Relaxed structures from a DFT study of Si on Al's site at the Al core of the 30° Shockley partial in AlSb (F-43m)

They can include metastable forms and reference structures, such as a clean host or a free molecule. Learned potentials proposed many of the starting structures, and made any amorphous part.

The defect in the dipole's cell (Al287Sb288Si, charge +1), relaxed in r2SCAN:
576
Lattice="23.3494 -21.4254 1.0394 22.1577 21.4254 -0.9375 0 0 17.4789" pbc="T T T"
Sb 13.612 10.249 -0.402
Al 16.154 11.13 -0.264
Al 31.294 11.136 -0.332
Sb 18.729 6.685 -0.213
Sb 26.306 6.671 -0.181
Al 21.258 7.564 -0.178
Al 28.818 7.558 -0.243
Sb 21.229 10.238 -0.192
Sb 28.789 10.228 -0.243
Al 23.754 11.123 -0.187
Sb 16.184 13.813 -0.237
Al 18.725 14.696 -0.158
Al 26.273 14.688 -0.181
Al 18.8 4.012 -0.141
Al 26.378 4 -0.125
Sb 23.755 13.798 -0.147
Sb 18.794 17.374 -0.066
Sb 26.298 17.363 -0.096
Al 24.003 0.435 0.037
Al 16.574 0.456 0.046
Al 21.333 18.282 -0.038
Sb 14.119 -0.489 0.136
Al 14.143 -3.171 0.299
Al 29.275 -3.118 0.25
Sb 31.91 -7.56 0.42
Sb 34.445 -3.912 0.408
Al 11.686 -6.869 0.5
Al 34.442 -6.624 0.524
Sb 11.713 -4.239 0.508
Sb 9.137 -7.635 0.641
Al 6.644 -3.153 0.772
Al 36.986 -3.079 0.924
Sb 6.696 -0.46 0.932
Al 4.247 0.485 1.045
Sb 44.895 -0.461 1.165
Al 42.4 0.455 1.229
Sb 4.609 3.142 1.321
Sb 37.156 -0.382 1.443
Al 7.178 4.011 1.395
Sb 7.238 6.691 1.495
Al 37.597 4.06 1.626
Sb 37.608 6.724 1.659
Al 9.79 7.547 1.702
Sb 12.44 3.073 1.825
Sb 35.062 3.225 1.842
Al 32.581 7.617 1.798
Sb 32.569 10.276 1.828
Al 12.345 11.167 1.759
Sb 14.911 6.682 1.867
Sb 30.088 6.687 1.936
Sb 17.429 10.247 1.934
Sb 10.436 -0.671 1.996
Al 14.968 4.004 1.951
Al 30.14 4.016 1.997
Sb 22.524 6.672 2.015
Al 17.447 7.569 1.958
Al 25.043 7.559 2.005
Sb 25.011 10.231 1.995
Al 19.963 11.129 1.991
Al 27.528 11.115 1.95
Sb 19.979 13.807 2.031
Sb 27.521 13.786 1.986
Al 22.507 14.698 2.049
Sb 32.8 -0.404 2.132
Sb 20.075 3.115 2.067
Sb 27.644 3.11 2.065
Al 22.595 4 2.079
Sb 22.56 17.374 2.142
Al 25.084 18.281 2.117
Sb 25.305 -0.459 2.217
Al 20.239 0.447 2.243
Al 27.813 0.44 2.174
Sb 17.733 -0.45 2.292
Al 12.822 0.446 2.253
Sb 20.406 -18.293 2.395
Al 22.928 -17.385 2.358
Sb 22.996 -14.71 2.442
Al 22.992 -6.689 2.449
Sb 22.93 -4.016 2.375
Al 17.879 -3.123 2.404
Al 25.451 -3.129 2.38
Al 17.969 -13.815 2.508
Al 25.525 -13.818 2.452
Sb 17.973 -11.143 2.534
Sb 25.553 -11.139 2.483
Al 20.492 -10.252 2.484
Al 28.086 -10.251 2.53
Sb 20.471 -7.578 2.466
Sb 28.085 -7.569 2.501
Al 15.422 -6.707 2.55
Sb 15.378 -4.032 2.499
Sb 30.585 -3.981 2.481
Al 33.125 -3.073 2.549
Al 30.62 -6.672 2.581
Al 10.4 -3.285 2.619
Si 35.065 0.742 2.637
Sb 33.166 -11.18 2.689
Al 12.936 -10.288 2.674
Sb 12.922 -7.627 2.71
Sb 35.718 -7.558 2.738
Al 7.874 -6.759 2.841
Sb 7.886 -4.095 2.905
Al 38.267 -6.704 2.975
Al 8.161 0.456 3.002
Sb 38.327 -4.018 3.065
Al 40.895 -3.148 3.167
Sb 3.077 -0.461 3.238
Al 0.585 0.46 3.301
Sb 41.158 -0.477 3.394
Al 38.683 0.427 3.539
Sb 8.501 3.082 3.563
Sb 38.824 3.116 3.766
Al 11.078 3.91 3.943
Sb 11.075 6.615 3.916
Al 36.37 7.614 3.864
Al 33.831 4.19 4.022
Sb 33.83 6.822 3.988
Al 13.609 7.551 4.028
Sb 13.612 10.248 3.971
Al 31.308 11.136 4.035
Al 28.825 7.573 4.127
Sb 28.795 10.242 4.125
Al 16.151 11.137 4.107
Sb 16.173 13.823 4.137
Sb 16.255 3.113 4.178
Sb 31.397 3.126 4.177
Al 18.79 4.002 4.233
Al 26.378 4.002 4.246
Sb 18.723 6.677 4.159
Sb 26.315 6.674 4.187
Al 21.253 7.561 4.194
Sb 21.229 10.237 4.178
Al 23.755 11.126 4.184
Sb 23.766 13.804 4.222
Al 18.715 14.698 4.218
Al 26.288 14.696 4.189
Al 31.507 0.442 4.337
Sb 23.871 3.109 4.273
Sb 18.772 17.375 4.32
Sb 26.341 17.376 4.27
Al 21.31 18.28 4.339
Sb 21.539 -0.454 4.415
Sb 29.024 -0.462 4.4
Al 16.409 0.449 4.444
Al 24.042 0.44 4.394
Sb 24.165 -18.289 4.539
Al 19.17 -17.387 4.601
Al 26.703 -17.384 4.553
Sb 26.781 -14.708 4.641
Al 21.739 -13.817 4.635
Sb 24.262 -7.577 4.642
Sb 19.152 -4.019 4.585
Sb 26.734 -4.021 4.588
Al 21.662 -3.124 4.551
Al 29.259 -3.123 4.633
Sb 13.879 -0.471 4.563
Sb 19.219 -14.712 4.676
Al 29.321 -13.824 4.709
Sb 21.753 -11.141 4.666
Sb 29.36 -11.14 4.729
Al 16.722 -10.254 4.73
Al 24.279 -10.252 4.664
Sb 16.699 -7.586 4.719
Al 19.211 -6.691 4.653
Al 26.792 -6.695 4.671
Al 14.1 -3.141 4.673
Sb 14.215 -11.158 4.826
Al 31.9 -10.254 4.848
Sb 31.918 -7.556 4.79
Sb 34.496 -3.919 4.788
Al 11.626 -6.697 4.877
Al 34.454 -6.629 4.891
Sb 11.591 -4 4.892
Sb 9.131 -7.622 5.011
Al 6.709 -3.158 5.137
Sb 6.973 -0.475 5.243
Al 35.134 0.724 5.213
Al 37.074 -3.117 5.26
Al 4.444 0.454 5.376
Sb 44.817 -0.462 5.562
Al 42.321 0.453 5.643
Sb 37.423 -0.48 5.703
Sb 4.638 3.127 5.68
Al 7.196 4.002 5.745
Sb 7.248 6.685 5.852
Al 37.615 4.098 5.959
Sb 37.631 6.753 6.028
Sb 35.123 3.233 6.109
Al 9.795 7.547 6.064
Al 12.344 11.169 6.13
Sb 12.399 3.047 6.219
Sb 14.898 6.664 6.242
Al 32.577 7.626 6.208
Sb 32.567 10.282 6.212
Al 14.945 3.98 6.331
Sb 30.083 6.692 6.307
Al 17.437 7.559 6.328
Sb 17.425 10.24 6.301
Al 27.528 11.111 6.323
Sb 32.974 -0.392 6.438
Sb 20.081 3.115 6.434
Sb 27.634 3.11 6.438
Al 22.6 4.001 6.448
Al 30.127 4.022 6.35
Sb 22.526 6.673 6.384
Al 25.046 7.557 6.372
Sb 25.01 10.229 6.364
Al 19.961 11.124 6.36
Sb 19.981 13.801 6.397
Sb 27.515 13.781 6.363
Al 22.509 14.697 6.414
Sb 22.567 17.374 6.501
Al 25.091 18.286 6.472
Sb 17.762 -0.456 6.593
Sb 25.277 -0.461 6.606
Al 20.262 0.447 6.575
Al 27.775 0.44 6.579
Al 22.914 -17.386 6.735
Sb 20.389 -18.295 6.775
Sb 22.988 -14.711 6.814
Al 25.517 -13.813 6.825
Sb 20.471 -7.573 6.842
Al 22.991 -6.688 6.822
Sb 15.381 -4.039 6.84
Sb 22.928 -4.016 6.751
Sb 30.594 -3.986 6.845
Al 17.881 -3.127 6.758
Al 25.447 -3.13 6.754
Al 12.666 0.428 6.806
Al 17.985 -13.797 6.876
Sb 17.981 -11.129 6.908
Sb 25.549 -11.136 6.852
Al 28.084 -10.251 6.903
Al 20.498 -10.245 6.857
Sb 28.085 -7.569 6.87
Al 15.428 -6.712 6.905
Al 30.621 -6.673 6.949
Al 33.127 -3.049 6.886
Al 12.936 -10.292 7.011
Sb 12.926 -7.631 7.005
Sb 33.167 -11.181 7.057
Sb 35.714 -7.558 7.115
Al 7.868 -6.77 7.22
Al 10.374 -3.281 7.195
Sb 7.864 -4.109 7.313
Al 38.26 -6.701 7.361
Sb 38.31 -4.018 7.473
Sb 3.121 -0.454 7.531
Al 40.868 -3.133 7.554
Al 0.624 0.46 7.618
Al 8 0.483 7.559
Sb 10.369 -0.664 7.811
Sb 41.038 -0.453 7.816
Al 38.536 0.489 7.967
Sb 8.461 3.112 7.955
Sb 38.783 3.158 8.138
Al 36.364 7.622 8.231
Al 11.055 3.925 8.326
Al 33.863 4.045 8.342
Sb 11.064 6.625 8.289
Sb 33.859 6.717 8.346
Sb 13.611 10.249 8.34
Al 13.604 7.554 8.399
Al 31.294 11.136 8.409
Sb 16.277 3.114 8.544
Sb 31.386 3.136 8.527
Sb 18.729 6.686 8.528
Al 28.819 7.559 8.503
Sb 21.228 10.239 8.549
Sb 28.789 10.229 8.497
Al 16.153 11.13 8.476
Sb 16.183 13.813 8.506
Al 31.615 0.479 8.602
Sb 23.867 3.106 8.646
Al 18.8 4.013 8.6
Al 26.377 3.999 8.621
Sb 26.307 6.67 8.56
Al 21.258 7.565 8.563
Al 23.753 11.124 8.555
Sb 23.754 13.799 8.594
Al 18.722 14.698 8.583
Al 26.272 14.689 8.561
Sb 26.297 17.364 8.645
Sb 29.109 -0.451 8.735
Sb 18.789 17.376 8.678
Al 21.328 18.284 8.703
Sb 21.493 -0.452 8.796
Al 24.004 0.435 8.776
Al 16.575 0.457 8.787
Sb 24.176 -18.29 8.9
Al 26.713 -17.388 8.91
Al 21.648 -3.123 8.922
Sb 14.12 -0.489 8.876
Al 19.148 -17.387 8.977
Sb 19.215 -14.711 9.048
Sb 26.785 -14.712 9.001
Al 21.735 -13.818 9.008
Sb 21.756 -11.142 9.037
Al 24.281 -10.252 9.035
Sb 24.267 -7.576 9.012
Al 19.198 -6.687 9.024
Al 26.796 -6.69 9.039
Sb 19.135 -4.013 8.957
Sb 26.744 -4.014 8.954
Al 14.144 -3.171 9.039
Al 29.271 -3.118 8.992
Al 29.327 -13.836 9.072
Sb 29.36 -11.15 9.096
Al 16.71 -10.252 9.101
Sb 16.682 -7.58 9.093
Sb 14.192 -11.136 9.197
Al 31.899 -10.259 9.217
Sb 31.912 -7.562 9.161
Al 11.686 -6.869 9.239
Sb 11.713 -4.239 9.247
Sb 34.466 -3.91 9.153
Al 34.443 -6.617 9.262
Sb 9.137 -7.635 9.381
Al 6.643 -3.154 9.513
Al 37.026 -3.069 9.651
Sb 6.694 -0.46 9.674
Al 4.244 0.484 9.787
Sb 44.887 -0.46 9.904
Al 42.388 0.451 9.97
Sb 37.195 -0.409 10.109
Sb 4.608 3.141 10.062
Al 7.176 4.01 10.135
Sb 7.237 6.69 10.235
Al 37.577 4.088 10.358
Sb 37.622 6.746 10.396
Al 9.789 7.546 10.441
Sb 35.073 3.256 10.542
Al 32.588 7.612 10.539
Al 12.342 11.17 10.499
Sb 12.44 3.073 10.565
Sb 14.91 6.683 10.607
Sb 32.571 10.272 10.567
Sb 10.436 -0.672 10.737
Al 14.968 4.005 10.691
Al 30.153 4.005 10.74
Sb 30.094 6.679 10.674
Al 17.446 7.571 10.699
Al 25.046 7.557 10.746
Sb 17.428 10.25 10.676
Sb 25.013 10.23 10.735
Al 19.962 11.132 10.732
Al 27.53 11.115 10.691
Sb 27.521 13.785 10.727
Sb 32.743 -0.455 10.844
Sb 20.076 3.115 10.807
Sb 27.652 3.107 10.805
Al 22.597 3.999 10.82
Sb 22.526 6.672 10.756
Sb 19.975 13.809 10.772
Al 22.504 14.7 10.789
Al 27.817 0.436 10.913
Sb 22.556 17.376 10.883
Al 25.08 18.282 10.857
Sb 25.308 -0.459 10.955
Sb 17.736 -0.45 11.032
Al 12.821 0.446 10.993
Al 20.244 0.447 10.984
Sb 20.398 -18.296 11.136
Al 22.92 -17.389 11.099
Sb 22.931 -4.014 11.114
Al 17.88 -3.122 11.143
Al 25.451 -3.129 11.118
Sb 22.992 -14.714 11.182
Al 17.976 -13.8 11.247
Al 25.521 -13.824 11.192
Sb 25.547 -11.146 11.222
Al 20.497 -10.246 11.224
Sb 20.473 -7.574 11.205
Sb 28.072 -7.584 11.239
Al 22.993 -6.687 11.188
Sb 15.379 -4.032 11.239
Sb 30.564 -4.013 11.217
Sb 17.979 -11.132 11.273
Al 28.079 -10.262 11.27
Al 15.423 -6.706 11.29
Al 30.604 -6.691 11.319
Al 33.087 -3.079 11.266
Al 35.055 0.717 11.342
Sb 33.165 -11.181 11.429
Al 12.936 -10.287 11.414
Sb 12.923 -7.626 11.45
Al 10.4 -3.286 11.359
Sb 35.715 -7.556 11.479
Al 7.876 -6.763 11.582
Sb 7.887 -4.098 11.646
Al 38.264 -6.702 11.72
Al 8.161 0.456 11.742
Sb 38.323 -4.022 11.812
Al 40.885 -3.143 11.911
Sb 3.068 -0.46 11.979
Al 0.572 0.458 12.044
Sb 41.146 -0.473 12.141
Al 38.655 0.405 12.245
Sb 8.501 3.082 12.303
Sb 38.802 3.105 12.49
Al 36.367 7.616 12.599
Al 11.078 3.91 12.683
Al 33.863 4.18 12.734
Sb 11.074 6.615 12.656
Sb 33.831 6.816 12.734
Sb 13.611 10.25 12.71
Al 13.608 7.553 12.768
Al 31.314 11.126 12.778
Sb 16.255 3.112 12.917
Sb 31.424 3.107 12.908
Sb 18.723 6.676 12.898
Sb 26.32 6.671 12.927
Al 21.253 7.561 12.933
Al 28.832 7.569 12.864
Sb 21.23 10.237 12.917
Sb 28.798 10.239 12.865
Al 16.149 11.141 12.85
Al 23.755 11.126 12.923
Sb 16.169 13.828 12.884
Al 26.288 14.697 12.928
Sb 23.876 3.108 13.013
Al 18.79 4.001 12.973
Al 26.385 3.998 12.984
Sb 23.766 13.804 12.96
Al 18.711 14.701 12.96
Sb 26.341 17.376 13.009
Sb 29.021 -0.463 13.145
Al 24.052 0.439 13.137
Al 31.515 0.414 13.05
Sb 18.765 17.379 13.063
Al 21.304 18.282 13.082
Sb 21.546 -0.453 13.157
Al 16.41 0.448 13.184
Sb 24.16 -18.29 13.279
Al 19.146 -17.395 13.338
Al 26.699 -17.386 13.293
Sb 19.154 -4.018 13.325
Sb 26.729 -4.025 13.326
Al 21.664 -3.124 13.291
Sb 13.88 -0.471 13.302
Sb 19.215 -14.717 13.413
Sb 26.779 -14.71 13.381
Al 21.734 -13.82 13.374
Al 29.319 -13.826 13.449
Sb 21.751 -11.144 13.406
Al 24.276 -10.255 13.403
Sb 24.259 -7.58 13.382
Al 19.212 -6.689 13.392
Al 26.787 -6.699 13.409
Al 14.1 -3.141 13.413
Al 29.252 -3.125 13.364
Sb 29.358 -11.143 13.468
Al 16.723 -10.252 13.469
Sb 16.7 -7.584 13.459
Sb 31.915 -7.56 13.528
Sb 34.481 -3.909 13.514
Sb 14.216 -11.157 13.567
Al 31.899 -10.256 13.588
Al 11.627 -6.699 13.618
Al 34.448 -6.617 13.627
Sb 11.592 -4.001 13.632
Sb 9.134 -7.629 13.752
Al 6.709 -3.159 13.876
Al 37.06 -3.103 13.998
Sb 6.971 -0.475 13.981
Al 35.112 0.714 13.953
Al 4.442 0.454 14.115
Sb 44.802 -0.46 14.31
Al 42.3 0.451 14.391
Sb 4.638 3.127 14.419
Sb 37.418 -0.475 14.452
Al 7.195 4.002 14.484
Sb 7.248 6.685 14.592
Al 37.603 4.093 14.687
Sb 37.631 6.749 14.762
Al 9.795 7.548 14.804
Sb 35.119 3.226 14.857
Al 12.343 11.174 14.869
Sb 12.399 3.047 14.958
Sb 14.898 6.664 14.981
Sb 30.088 6.686 15.046
Al 32.587 7.61 14.954
Sb 17.426 10.239 15.04
Sb 32.571 10.27 14.96
Al 14.945 3.98 15.07
Al 30.14 4.015 15.066
Sb 22.527 6.672 15.122
Al 17.437 7.558 15.067
Al 25.047 7.556 15.109
Sb 25.011 10.228 15.102
Al 19.961 11.123 15.099
Al 27.529 11.11 15.06
Sb 19.982 13.801 15.134
Sb 27.516 13.779 15.101
Sb 32.961 -0.395 15.192
Sb 20.082 3.115 15.173
Sb 27.644 3.107 15.177
Al 22.601 4 15.186
Al 22.51 14.696 15.153
Sb 22.568 17.373 15.238
Al 25.092 18.286 15.21
Sb 17.763 -0.456 15.332
Al 20.263 0.446 15.314
Al 27.791 0.437 15.325
Sb 25.288 -0.46 15.355
Sb 20.379 -18.296 15.512
Al 22.907 -17.388 15.474
Sb 22.929 -4.015 15.492
Al 17.881 -3.128 15.497
Al 25.449 -3.13 15.494
Al 12.666 0.427 15.545
Sb 22.985 -14.713 15.553
Al 17.982 -13.798 15.612
Al 25.514 -13.815 15.564
Sb 17.981 -11.13 15.647
Sb 25.547 -11.138 15.592
Al 28.081 -10.253 15.642
Al 20.498 -10.245 15.597
Sb 20.471 -7.573 15.582
Sb 28.081 -7.573 15.609
Al 15.428 -6.713 15.645
Al 22.992 -6.688 15.563
Sb 15.381 -4.04 15.58
Sb 30.585 -3.993 15.578
Al 33.11 -3.044 15.613
Sb 12.926 -7.634 15.746
Al 30.616 -6.677 15.685
Sb 33.167 -11.179 15.797
Al 12.936 -10.295 15.751
Sb 35.71 -7.551 15.851
Al 10.374 -3.281 15.934
Al 7.869 -6.771 15.958
Al 38.254 -6.689 16.107
Sb 7.864 -4.11 16.051
Sb 38.294 -3.998 16.219
Al 40.86 -3.131 16.298
Sb 3.122 -0.454 16.269
Al 8.001 0.484 16.297
Al 0.624 0.46 16.356
Sb 10.369 -0.664 16.549
Sb 41.017 -0.451 16.583
Al 38.507 0.499 16.699
Sb 8.462 3.112 16.694
Sb 38.78 3.16 16.871
Sb 11.065 6.625 17.029
Al 36.366 7.613 16.966
Al 11.055 3.925 17.065
Al 33.862 4.018 17.068
Sb 33.866 6.697 17.108
Al 13.604 7.554 17.137
Al 31.633 0.496 17.33
Sb 16.276 3.113 17.283
Sb 31.378 3.145 17.268
Sb 23.868 3.106 17.385
Sb 21.492 -0.453 17.537
Sb 29.132 -0.45 17.497
Sb 24.176 -18.289 17.637
Al 26.714 -17.387 17.648
Al 19.15 -17.388 17.717
Sb 26.785 -14.711 17.74
Al 21.733 -13.818 17.748
Sb 19.134 -4.015 17.697
Sb 26.747 -4.012 17.696
Al 21.648 -3.124 17.662
Sb 19.212 -14.713 17.786
Al 29.328 -13.835 17.812
Sb 21.756 -11.142 17.777
Sb 29.36 -11.148 17.836
Al 16.709 -10.256 17.84
Al 24.281 -10.251 17.775
Sb 16.682 -7.584 17.833
Sb 24.269 -7.575 17.752
Al 19.197 -6.689 17.764
Al 26.798 -6.689 17.779
Sb 14.192 -11.144 17.938
Al 31.899 -10.258 17.957
